## corundum-type V2O3 [R-3c], (10-11) surface, 6.0 Å film
HISS results
maximum site-projected spin moment: 1.683 μ_B

## AsIn3NSb(010) surface [No. 8], 8.2 Å film
DFT-LDA results
ionization potential: 4.97 eV

## chromium rhodium nitride (Cr2RhN) [No. 160], (11-20) slab, 4.0 Å film
r2SCAN meta-GGA results
workfunction: 4.20 eV

## Ca2RhIn3 intermetallic [No. 194], neutral missing rhodium atom, 36-atom cell, from the pure elements
BEEF-vdW results
remark: doubtful: it includes the strain energy of another functional's geometry
E_form: 1.92 eV